Simulation summary

With r²SCAN+rVV10//rev-vdW-DF2, we obtain for the reaction HCOOH* → HCO* + OH* on Ru(0001) precovered with 1.9 (MeCp) per nm² (1.59 nm² cell) (remark: not checked against measurements; an adsorbed state may be short-lived) a reaction energy (each species adsorbed separately) of -0.75 eV.

Calculations on AlI3 adsorbed on the PF3-precovered (2.9 nm⁻²), Al/Ir-terminated IrAl(110) surface (supercell area of 1.02 nm²) with RPBE//rev-vdW-DF2 (remark: the same calculation in rev-vdW-DF2 missed its lab check on clean surfaces; an adsorbed state may be short-lived) yield an adsorption energy (negative if bound) of -0.74 eV.

Calculations on a Ge vacancy near the interface of Al2O3 on Ge(001) (7.6 Å into the Ge from interface 1, the upper (001) face of Ge against Al2O3, at a site bonded to 4 Ge) with HSE06 hybrid DFT (remark: one site in one model; includes a wider rearrangement of the stack; a nearby site is lower; a lower state of another sort isn't counted; not converged with the cell's size; this method missed its lab check) yield an effective correlation energy U (charge -3) of 0.27 eV.

With LAK with a full core hole on r²SCAN geometries, we obtain for an O atom (neighbours Ga at 1.84 Å (which has 4 O), Ga at 1.85 Å (4 O), In at 2.20 Å (6 O)) in amorphous In-Ga mixed oxide with a molar In-to-Ga ratio of 1:1 (no defects, quench #6, broadening = 1 eV, energy calibrated to expt. ZnO peak) (remark: such values missed their lab check; a learned potential made the glass) an onset of the O K-edge absorption (where the cross-section reaches 0.25 Mb) of 532.44 eV, a centroid of the O K-edge absorption (over 528 to 548 eV) of 538.70 eV, a peak energy of the O K-edge absorption (1st of 3 peaks) of 534.4 eV, a peak energy of the O K-edge absorption (2nd of 3 peaks) of 538.5 eV and a peak energy of the O K-edge absorption (3rd of 3 peaks) of 543.3 eV.

With r²SCAN on r²SCAN+rVV10 geometries, we obtain for a C atom (in C2H6N; bonded to 3 H and N; one of 2 alike) of reacted HfCp(NMe2)3 (split into C9H17HfN2 (on O) and C2H6N (on Sn)) on clean rutile-SnO2(110) slab (adsorbate coverage of 0.78 per nm²) (remark: other products may be lower) a Bader charge of C (ground state) of 0.32 e, a Bader charge of C (with the core hole, counting its charge) of -0.78 e, an adsorbate's gain of Bader electrons with the core hole (which overstates the charge transfer) of 0.18 and a range of the initial-state C 1s shifts over the like atoms (highest less lowest) of 0.10 eV.

Calculations on an O atom (neighbours Ga at 1.85 Å (which has 4 O), Ga at 1.97 Å (5 O), In at 2.07 Å (4 O)) in amorphous In-Ga mixed oxide with a molar In-to-Ga ratio of 1:5 (pristine, quenched model 7) with r2SCAN meta-GGA (remark: not checked against measurements; a learned potential made the glass) yield an initial-state O 1s binding-energy shift (relative to its element's mean in the defect-free film) of 0.29 eV.

With PBEsol on r²SCAN+rVV10 geometries, we obtain for an unsupported (101) thin film of I41/amd anatase TiO2 with a thickness of 6 metal-atom layers (2x1 cell, bare film, Lu-doped at 2 Ti sites with 1 O vacancy, cell area 39 Å², dopants in the 2nd cation layer) (remark: not checked against measurements) a solution energy (taking up bixbyite Lu2O3 and giving off rutile TiO2) of 1.020 eV per Lu and a change on doping in the vacuum-level step (face near the dopants minus far face) of -0.33 eV.

Calculations on the gas-phase oxidative addition Mo(CH2CHCHCH2)2 + NH3 → MoH(CH2CHCHCH2)2(NH2) with transition-state theory with Eckart tunneling on r²SCAN-D4//ωB97X-D3(BJ) (remark: the same calculation in ωB97M-V missed its lab check on rates; needs a change of spin, so may be far slower; another path, which needs no crossing of spins, may set the rate; may be far slower at low pressure) yield a log10 of the rate constant in cm³ molecule⁻¹ s⁻¹ (100 °C, singlet path, high-pressure limit) of -15.9, a log10 of the rate constant in cm³ molecule⁻¹ s⁻¹ (200 °C, singlet path, high-pressure limit) of -15.8, a log10 of the rate constant in cm³ molecule⁻¹ s⁻¹ (300 °C, singlet path, high-pressure limit) of -15.6 and a log10 of the rate constant in cm³ molecule⁻¹ s⁻¹ (400 °C, singlet path, high-pressure limit) of -15.5.

Calculations on an ordered monolayer of the sulfonic acid C8H18O3S (R-SO3H → RSO3* + H*, R = octyl, H* on a surface anion) on bare monoclinic ZrO2(001) substrate (2.48 molecules/nm², 2 per cell) with BEEF-vdW on rev-vdW-DF2 geometries (remark: this kind of calculation missed its lab check; such changes were mostly too negative; the surface may rebuild to a lower form; includes a rearrangement of the surface) yield a change in work function on coating (the step in the vacuum level, with no band bending) of -0.97 eV.

With harmonic transition-state theory on r²SCAN+rVV10//rev-vdW-DF2, we obtain for HfNF2* + H* -> HfNF* + HF* on Hf/N-terminated HfN (100) (remark: the same calculation in rev-vdW-DF2 missed its lab check on barriers; freeing the products takes more than this barrier; the path's real top is probably higher; a lower minimum lies just before the saddle; only an estimate, as no saddle converged; a reactant or product has no intact minimum) a log10 of the forward rate constant in s⁻¹ (200 °C, per site at unit coverages) of -17.3, a log10 of the forward rate constant in s⁻¹ (300 °C, per site at unit coverages) of -11.9 and a log10 of the forward rate constant in s⁻¹ (400 °C, per site at unit coverages) of -8.1.

Calculations on interstitial H in ZnTe [F-43m] (charge -1) with r²SCAN + T-matrix (remark: not checked against measurements; the defect's scattering is probably a little low; a charged defect's resonance can depend on the cell's size; rough, as an atom is too loosely held to be harmonic) yield a lowest resonant phonon-scattering frequency (sharp or broad, from the scattering phase shifts) of 0.88 THz.

Calculations on Ga on Hf's site next to Ta on Hf's site in HfZrO4 [Pc] (polar orthorhombic phase, Hf and Zr in alternate (001) planes, charge -1, spin 1/2, about C1 symmetry, nucleus: Zr with 7 O at 2.08 to 2.29 Å, 3.39 Å from the atom with the most spin) with r²SCAN on HSE06 geometries yield a net spin on the atom (in its Voronoi cell) of 0.017 electrons.